First-principles data

[PET-OMat-S+D3(BJ) (machine-learned potential)] K2PbO3 (Cmc21), Sc substituting for Pb, 1 in 6: substitutional energy = -4.72 eV
[r2SCAN+rVV10] InGa2AlSe4 (#156), Zn_Al defect (next to 1 In and 3 Se), 1 out of 6 (remark: doubtful: it includes the strain energy of another functional's geometry): substitutional energy = 0.82 eV
[DFT-PBEsol] Sr2LaRh4Sb3 (#21), Ni_Rh defect (site 1 of 3), 1 out of 12: substitutional energy = 0.46 eV
[PET-OMat-S (machine-learned potential)] Ba2Nb5O9 (#123), La_Ba defect, 1 out of 4: substitutional energy = 0.14 eV
[vdW-DF-C09] Pt7NiSi8 (#6), Ga_Pt defect (site 7 of 7), 1 out of 14 (remark: doubtful: it includes the strain energy of another functional's geometry): substitutional energy = 2.85 eV
[DFT-r2SCAN] Cs2AcYS4 (#10), Br_S defect (next to 2 Ac and 1 Y), 1 out of 16: substitutional energy = 0.97 eV
[DFT-r2SCAN] Au3Ag2Bi3 (#193), Zn_Ag defect, 1 out of 8: substitutional energy = 0.05 eV
[DFT-r2SCAN] Ba2Mg4InGa3 (#115), Cd_Mg defect (site 2 of 3), 1 out of 16: substitutional energy = -0.12 eV
[DFT-PBEsol] Ca2BiSbO6 (#146), Pb_Bi defect, 1 out of 4: substitutional energy = 1.00 eV
[DFT (LDA)] Ga4AlAsSb4 (#160), In_Al defect, 1 out of 4 (remark: doubtful: it includes the strain energy of another functional's geometry): substitutional energy = 0.35 eV
[DFT-r2SCAN] BaPdRhGe2 (#119), Ag_Pd defect, 1 out of 5: substitutional energy = 1.51 eV
[DFT-PBEsol] CaAl2O4 (#11), Ce_Ca defect, 1 out of 4: substitutional energy = 2.23 eV